DFT results

compound & symmetry & system & functional & result \\
\hline
La6SiP4 & Cmcm & (010) surface, ending in 2 La over La & r2SCAN+rVV10 & outer atoms move out from slab middle (La) -0.16 Å \\
HfYLa$_{2}$As$_{4}$ & P2/m, monoclinic & (111)-oriented surface, terminated by As over La$_{2}$YHfAs$_{2}$ & r2SCAN+rVV10 & outer atoms move out from slab middle (As) 0.00 Å \\
Zr$_{4}$MgC$_{3}$ & R-3m, rhombohedral & (01-12)-oriented surface, terminated by Zr over C, Zr and MgC & r2SCAN meta-GGA & outer atoms move out from slab middle (Zr) -0.26 Å \\
ordered Hg$_{0.75}$Cd$_{0.25}$Te & Pmn2$_{1}$, orthorhombic & (110)-oriented surface, terminated by HgTe over HgTe, HgTe and CdTe & r2SCAN+rVV10 & outer atoms move out from slab middle (Hg) -0.72 Å; outer atoms move out from slab middle (Te) 0.15 Å \\
AlCd$_{2}$AgTe$_{4}$ & I-42m, tetragonal & (001)-oriented surface, terminated by a half layer of Cd over 2 Te & r2SCAN+rVV10 & outer atoms move out from slab middle (Cd) -1.59 Å \\
CoCuF$_{4}$ & Cmmm, orthorhombic & (110)-oriented surface, terminated by a half layer of Cu over F & r2SCAN+U & outer atoms move out from slab middle (Cu) -0.88 Å \\
SrBa$_{2}$O$_{3}$ & Fddd, orthorhombic & (102)-oriented surface, terminated by a half layer of Ba$_{2}$O$_{2}$ over BaSrO$_{2}$ & r2SCAN meta-GGA & outer atoms move out from slab middle (Ba) 0.09 Å; outer atoms move out from slab middle (O) -0.28 Å \\
Ta$_{3}$LaSr$_{2}$O$_{11}$ & Immm, orthorhombic & (001)-oriented surface, terminated by Sr over 2 O & r2SCAN meta-GGA & outer atoms move out from slab middle (Sr) -0.69 Å \\
PtSnO4 & I41md & (110) surface, ending in 2 O over PtSn & r2SCAN meta-GGA & outer atoms move out from slab middle (O) 0.09 Å \\
C$_{22}$H$_{18}$CuLu$_{2}$N$_{2}$O$_{18}$ & P-1, triclinic & (01-1)-oriented surface, terminated by H (out of CH) over 3 H (out of CH$_{4}$), C, CH (out of CH$_{4}$), C (out of CH) and H & r2SCAN+rVV10 & outer atoms move out from slab middle (H) -0.05 Å \\
ordered Mg$_{0.5}$Zn$_{0.5}$O & Pna2$_{1}$, orthorhombic & (010)-oriented surface, terminated by MgZnO$_{2}$ over MgZnO$_{2}$, pattern: 2 of 2 that end so & r2SCAN meta-GGA & outer atoms move out from slab middle (O) -0.01 Å; outer atoms move out from slab middle (Zn) -0.26 Å; outer atoms move out from slab middle (Mg) -0.10 Å \\
SnZnNd & P6$_{3}$/mmc, hexagonal & (10-14)-oriented surface, terminated by Zn over Sn, Sn, Zn and 4 Nd & r2SCAN meta-GGA & outer atoms move out from slab middle (Zn) -0.54 Å \\
2H-BaNiO3 & P63/mmc & (20-21) surface, ending in half a plane of Ni over O & r2SCAN+U & outer atoms move out from slab middle (Ni) -0.39 Å \\
alpha-V$_{2}$Zn$_{2}$O$_{7}$ & - & (001)-oriented surface, terminated by Zn over O & r2SCAN meta-GGA & outer atoms move out from slab middle (Zn) -0.77 Å \\
ferruccite (NaBF$_{4}$) & Cmcm, orthorhombic & (100)-oriented surface, terminated by F over NaBF$_{2}$ & r2SCAN meta-GGA & outer atoms move out from slab middle (F) -0.06 Å \\
Pb$_{2}$As$_{3}$O$_{6}$Br & P2$_{1}$/m, monoclinic & (102)-oriented surface, terminated by Pb over O & r2SCAN meta-GGA & outer atoms move out from slab middle (Pb) -0.41 Å \\